First-principles data

baddeleyite-type hafnium dioxide, hafnium-site titanium complexed with oxygen-site carbon
functional: r²SCAN
metastable transition level above valence band (+5/+4): 0.60 eV
metastable transition level above valence band (+4/+3): 1.65 eV
metastable transition level above valence band (+3/+2): 1.46 eV
metastable transition level above valence band (+2/+1): 2.30 eV
metastable transition level above valence band (+1/0): 2.54 eV
metastable transition level above valence band (0/-1): 2.26 eV